Simulation summary

Compound & Case & Functional & Remark & log10(k$_{rev}$/s⁻¹) at 300 °C, per site at unit coverages \\
\hline
elementary step Mo(cyclo[C(CH$_{2}$CH$_{2}$)CHCHCHCH])(ads) → Mo(ads) + cyclo[C(CH$_{2}$CH$_{2}$)CHCHCHCH](ads) on the Mo(110) surface & - & harmonic transition-state theory on rev-vdW-DF2 & this method missed its lab check on barriers; the barrier may be far too high, as the path may not begin at the reactant's lowest pose & 7.1 \\
transfer of one hydrogen atom from SiH$_{2}$I$_{2}$* to the surface, leaving SiHI$_{2}$*, on Cl-modified NiSi(111) (Ni/Si-terminated, 6.9 preadsorbed Cl/nm²) & 1.16 nm² cell & harmonic transition-state theory on optB88-vdW//rev-vdW-DF2 & the same calculation in rev-vdW-DF2 missed its lab check on clean surfaces' barriers; the layer rearranges into a higher form than its reference, and a lower one may exist & 8.9 \\
the reaction Ru(EtCp)* → Ru(cyclo[C(CHCH3)CHCHCHCH])* + H* on Ru(0001) & - & harmonic transition-state theory on RPBE//rev-vdW-DF2 & an adsorbate's ring lies on the surface, and has nearly left its metal & 11.4 \\
dissociation step Mo(NH$_{3}$)(PF$_{3}$)$_{3}$(ad) → Mo(PF$_{3}$)$_{3}$(ad) + NH$_{3}$(ad) on β-Mo$_{2}$N(001) with mixed Mo/N termination & - & harmonic transition-state theory on r2SCAN+rVV10//rev-vdW-DF2 & the same calculation in rev-vdW-DF2 missed its lab check on barriers; the program warned about an electronic state & 9.1 \\
the reaction CH3C* → CH3* + C* on Si-terminated HfSi(210) (axes b < c < a) & - & harmonic transition-state theory on rev-vdW-DF2 & this method missed its lab check on barriers; the surface itself rearranges & 4.2 \\
surface reaction Ti(CH$_{3}$)$_{2}$(ad) → Ti(CH$_{3}$)(ad) + CH$_{3}$(ad) on Si-terminated TiSi$_{2}$(021) (C49 phase, axis order a < c < b) & - & harmonic transition-state theory on rev-vdW-DF2 & this method missed its lab check on barriers & 7.1 \\
surface reaction SiH$_{3}$CH$_{3}$* → CH$_{3}$* + SiH$_{3}$* on CoSi(100) (Co/Si termination) precovered with 0.6 iPr-dad/nm² & 1.56 nm² cell, iPr-dad: 1,4-diisopropyl-1,4-diazabutadiene & harmonic transition-state theory on r2SCAN+rVV10//rev-vdW-DF2 & the same calculation in rev-vdW-DF2 missed its lab check on clean surfaces' barriers; the energy of spin polarization is rev-vdW-DF2's; the barrier may be too high, as the path starts above the reactants' lowest state; the slab's lower magnetic state isn't used & -2.5 \\
the reaction SiH3Cl* → SiH2Cl* + H* on Si-terminated TaSi2(10-12) precovered with 3.9 N(CH3)2 per nm² & 1.53 nm² cell & harmonic transition-state theory on r2SCAN+rVV10//rev-vdW-DF2 & the same calculation in rev-vdW-DF2 missed its lab check on clean surfaces' barriers; the surface itself rearranges; the layer rearranges into a higher form than its reference, and a lower one may exist; the saddle has no imaginary mode on a rigid slab & 6.5 \\